We ran PET-OMat-S (machine-learned potential) on ScPt$_2$Si$_2$ (P4/nmm) and found that its enthalpy of formation is -0.96 eV per atom. When Pd$_6$InSb (P$\bar{6}$m2) is calculated with rev-vdW-DF2, the density of electronic states g(E) within roughly 0.4 eV on either side of the Fermi level is 0.464 states/eV per atom. We ran EAM (force field) on the (100) surface plane of Pd$_3$Au$_3$Cu$_2$ (Immm) (thickness t = 7.8 Å) and found that its γ$_{surf}$ is 1.40 J m⁻². When Cd$_5$Zn$_3$Se$_6$Te$_2$ (R3m) is calculated with HISS, the calculated largest gap near E$_F$ is 0.918 eV and the calculated occupied-unoccupied gap is 0.918 eV. We ran PBEsol+D3(BJ) on the (001) surface plane of antiferroelectric potassium cyanide (thickness t = 15.8 Å) (remark: doubtful: it includes the strain energy of another functional's geometry) and found that its γ$_{surf}$ is 0.39 J m⁻². When a neutral Zn vacancy (site 4 of 6) in MgZn6O7 (Cm) (28-atom cell) is calculated with PBEsol (remark: doubtful: the moment doesn't fit the electron count, so bands are partly filled on this k-mesh), the total magnetic moment per cell is 1.669 Bohr magnetons and the max. atomic spin moment m$_s$ is 0.287 Bohr magnetons. When BaLaNSe (Pca2$_1$) is calculated with PBEsol, the calculated VBM–CBM gap is 1.11 eV. We ran PET-OMat-S (machine-learned potential) on the (010) surface of Pt2B (Pnnm) (5.6 Å film) and found that its γ$_{surf}$ is 1.72 J m⁻². When the (11$\bar{2}$0) surface plane of Zr$_4$AlC$_2$Sb (P$\bar{6}$m2) (thickness t = 8.3 Å) is calculated with SOGGA, the work function is 3.35 eV. We ran LDA on a neutral chromium-on-phosphorus antisite defect (6-fold site) in MgCr$_6$P$_4$ (P$\bar{6}$m2) (supercell size: 33 atoms) and found that its density of electronic states g(E) within roughly 0.4 eV on either side of the Fermi level is 1.086 states/eV per atom, its spin polarization near E$_F$ is -0.65 % and its max. atomic spin moment m$_s$ is 0.242 Bohr magnetons. When antiperovskite Ti$_3$TlC is calculated with vdW-DF-cx, the Poisson's ratio (Voigt–Reuss–Hill average) is 0.260, the polycrystalline longitudinal sound velocity is 5.894 km s⁻¹, the polycrystalline transverse sound velocity is 3.357 km s⁻¹ and the θ$_D$ from the mean sound velocity is 449.1 K. When the (100) surface plane of PdCu$_3$ (I4/mmm) (thickness t = 7.4 Å) is calculated with r2SCAN, the γ$_{surf}$ is 1.71 J m⁻². We ran r2SCAN on the (010) surface plane of V$_3$Cr (Immm) (thickness t = 6.2 Å) and found that its work function is 4.90 eV. We ran r2SCAN on a neutral zirconium self-interstitial in Sc$_3$ZrSb$_2$ (P$\bar{4}$m2) (relative to the pure elements, supercell of 24 atoms) (remark: doubtful: a label or description may not fit the structure that was computed) and found that its formation energy E$_f$ is 3.20 eV. We ran r2SCAN on the (100) surface plane of Be$_2$SnGeP$_4$ (I$\bar{4}$) (thickness t = 13.2 Å) and found that its average nearest-neighbor distance is 2.220 Å, its film thickness measured between the outermost atomic centers is 12.44 Å and its shortest nearest-neighbor distance is 2.101 Å. When platinum on the tantalum site in cubic pyrochlore calcium pyrotantalate (site fraction 1/8) is calculated with HSE06, the calculated largest gap near E$_F$ is 3.005 eV, the total magnetic moment per cell is 1 Bohr magnetons and the max. atomic spin moment m$_s$ is 0.245 Bohr magnetons.